Calculated properties

An In atom (neighbours O at 2.02, 2.03, 2.09 and 2.11 Å; nearest metal Zn at 2.97 Å; 2.18 Å from the defect) at an O vacancy (charge +2; the missing O was bonded to 2 In and 1 Zn; nearest metals In at 2.2 Å, Zn at 2.3 Å, In at 2.4 Å, Ga at 3.2 Å and In at 3.5 Å) in reduced-density amorphous InGaZnO4 (ρ = 4.75 g cm⁻³) was studied in LAK on r2SCAN geometries (remark: such values missed their lab check, which had only other elements; a learned potential made the glass; includes a lasting rearrangement of the glass), where its quadrupole coupling C_Q of ¹¹⁵In equals 320 MHz and its field-gradient asymmetry η equals 0.53.